Computed values

[r²SCAN] PdAl2 (Fm-3m, #225), Pt_Al, 1 in every 32 substituted: lattice constant a = 5.899 Å, mean distance from the doped site to its 4 nearest neighbours = 2.750 Å, change in volume per atom = -0.127 %
[GGA-PBEsol] CsO3Br(11-20) slab (R3m, #160), 12.9 Å thin film: electron affinity = 2.46 eV
[HSE] Ti8Co2PdSb4 (C2, #5), Ta_Ti, 1 in every 16 substituted: density of states within about 0.4 eV of the Fermi level = 0.544 states/eV per atom
[r2SCAN+D3(BJ)] yttrium iodide (R-3, #148): formation energy = -1.92 eV per atom; vs lab value: formation enthalpy -147.4 kcal/mol (298 K)
[LAK] Ta2V4RhNi (Pm, #6) (remark: doubtful: it includes the strain energy of another functional's geometry): energy of mixing from V6RhNi and Ta6RhNi in the Pm-3 structure = 36.82 meV/atom
[GGA-PBEsol] CrTi2ZrN4(11-20) slab (R3m, #160), 6.1 Å thin film: work function = 3.39 eV
[PET-OMAD-S (machine-learned potential)] Ba2Sr2Se3Te (I4/mmm, #139): bulk modulus = 39 GPa
[GGA-PBEsol] β-PbO2 (P42/mnm), Mg substituting for Pb, 25% Mg: net spin moment of the cell = 2 μB, largest spin moment on one atom = 0.320 μB
[HSE] MgCdCu3Ga (P63mc, #186): density of states within about 0.4 eV of the Fermi level = 0.157 states/eV per atom
[HSE] Nb2Co12P7 (P-6, #174), V_P^0 (next to 7 Co and 2 Nb), supercell of 42 atoms: density of states within about 0.4 eV of the Fermi level = 0.202 states/eV per atom, spin polarisation near the Fermi level = 29.55 %, net spin moment of the cell = 23.04 μB, largest spin moment on one atom = 1.617 μB
[vdW-DF2] K2CdSnS4 (I-4), (100) surface, 14.5 Å film: electron affinity = 4.32 eV
[PBEsol+D3] BiSbTe2Se, two-dimensional structure: electron affinity = 4.57 eV